compound & space group & case & theory & remark & surface energy [J/m2] \\
\hline
ferroelectric LN & - & (11-20)-oriented surface, 7.8 Å slab & SevenNet-0+D3(BJ) (machine-learned potential) & - & 1.31 \\
Heusler MnCo$_2$Si & Fm-3m & (1 1 0)-oriented surface, 3.9 Å slab & PBE & doubtful: it includes the strain energy of another functional's geometry & 2.09 \\
InAlO3 & R3c & (11-20) surface, 10.3 Å film & MACE-MPA-0 (machine-learned potential) & - & 1.24 \\
Ga$_3$PAs$_2$ & Imm2 & (0 1 0)-oriented surface, 5.9 Å slab & r²SCAN & - & 0.78 \\